Simulation summary

CsSbS2 in R-3m / TASK / electron effective mass: 0.30 m_e
SnGeSi2O8 in Cmmm / PBEsol / electron effective mass: 0.30 m_e